According to PBEsol on HSE06 geometries, the La_Hf-Hᵢ complex in ferroelectric orthorhombic HfO₂ (charge -1, spin 1/2, about C1 symmetry, nucleus: O with 1 H at 1.61 Å, 2 Hf at 2.03 to 2.09 Å and 1 La at 2.26 Å, 1.61 Å from the atom with the most spin) (remark: this charge is never the stable one; the electron may be partly the host's own) has an a_iso(¹⁷O) of -74.2 MHz, an A_dip(¹⁷O) (A∥ = A_iso + 2A_dip) of -37.2 MHz, a ¹⁷O quadrupole coupling constant of -3.76 MHz and a net spin within the atom's Voronoi cell of 0.231 electrons.

According to PBEsol on HSE06 geometries, a Rh_Al center in alpha-Al₂O₃ in R3̄c, no. 167 (charge -1, spin 1/2, about C1 symmetry, nucleus: O with 3 Al at 1.82 to 1.98 Å and 1 Rh at 2.07 Å, 2.07 Å from the atom with the most spin) has an a_iso(¹⁷O) of -14.3 MHz, an A_dip(¹⁷O) (A∥ = A_iso + 2A_dip) of -2.89 MHz, a ¹⁷O quadrupole coupling constant of 2.58 MHz and a net spin within the atom's Voronoi cell of 0.014 electrons.